Calculated properties

Crystal; Space group; Case; Theory; Remark; Frequency up to which the spectral thermal conductivity integrates to 50% of κ_lat [THz]; MFP at the 50% point of the phonon thermal conductivity accumulation function [nm]
wurtzite AlN; P6_3mc; interstitial nickel atom, charge state +1, 1 unpaired electron, free-carrier scattering neglected, defect concentration 1 × 10²⁰ cm⁻³, T = 300 K, RTA; HSE06 (partly with r2SCAN force constants) + T-matrix and Boltzmann transport; "the same calculation in r2SCAN missed its lab check on dopants that give free carriers; the defect's scattering is probably a little low; leaves out scattering by the defect's spin or reorientation"; 5.8; 78